Computed values

When Bi2Te5 [C2/m, no. 12] is calculated with LDA, the lowest optical phonon at the zone centre (negative if imaginary) is 25.40 cm⁻¹.
When CdCu6Si [P-6m2, no. 187] is calculated with PBEsol, the lowest optical phonon at the zone centre (negative if imaginary) is 75.94 cm⁻¹, the resistivity from phonons at 300 K (in the basal plane) is 10.52 μΩ cm, the resistivity from phonons at 300 K (along c) is 6.335 μΩ cm, the electron-phonon coupling constant λ is 0.339 and the electrons' mean free path at 300 K is 11.84 nm.
When HfSnS2Se2 [Cm, no. 8] (-1.5% axial strain in the [001] direction) is calculated with r2SCAN+D3(BJ), the lowest optical phonon at the zone centre (negative if imaginary) is 51.88 cm⁻¹.
We ran r2SCAN on YGaF6 [Fm-3m, no. 225] (+1% (001) biaxial strain) and found that its lowest optical phonon at the zone centre (negative if imaginary) is 27.40 cm⁻¹, its mean electronic relative permittivity is 1.961, its long-wavelength refractive index (mean over directions) is 1.401 and its birefringence (extraordinary less ordinary index) is -0.001.
We ran PBEsol on SrAg2Al [R-3m, no. 166] and found that its lowest optical phonon at the zone centre (negative if imaginary) is 78.34 cm⁻¹, its resistivity from phonons at 300 K (in the basal plane) is 8.132 μΩ cm, its resistivity from phonons at 300 K (along c) is 37.87 μΩ cm, its electron-phonon coupling constant λ is 0.400 and its electrons' mean free path at 300 K is 10.41 nm.
We ran Stillinger-Weber (force field) on CdHg5Se2Te4 [Cm, no. 8] (at p = 3 GPa) and found that its lowest optical phonon at the zone centre (negative if imaginary) is 34.56 cm⁻¹.
We ran MACE-MPA-0 (machine-learned potential) on Ca3GaO [Pm-3m] (-0.8% biaxial strain in the (001) plane) and found that its lowest optical phonon at the zone centre (negative if imaginary) is 92.48 cm⁻¹.
We ran PET-MAD-S 1.6 (machine-learned potential) on LuInSe2 [R3m, no. 160] (-1% (0001) biaxial strain) and found that its lowest optical phonon at the zone centre (negative if imaginary) is 40.88 cm⁻¹.